Calculated properties

| Compound | Space group | System | Method | Remark | Surface energy γ [J m-2] |
|---|---|---|---|---|---|
| Cu2VO7P(20-1) slab | Cm | - | r2SCAN+U+rVV10 | - | 0.68 |
| Sc5Ge2(11-3) slab | C2/c | - | r2SCAN+rVV10 | - | 1.54 |
| Pb3Zr5(11-22) slab | P63/mcm | - | r2SCAN meta-GGA | - | 1.38 |
| Al3CoZr2(02-21) slab | R-3m | - | r2SCAN meta-GGA | - | 1.87 |
| Sn3Au3K(120) slab | Pmmn | - | r2SCAN meta-GGA | - | 0.50 |
| Mg8ZnN6 | P63/mcm | (0001) surface | r2SCAN meta-GGA | may be polar | 1.59 |
| Ga4Pt2Na(011) slab | Pnma | - | r2SCAN meta-GGA | - | 0.86 |
| BT2 (BaTi2O5) | C2 | (010) surface | r2SCAN meta-GGA | - | 0.94 |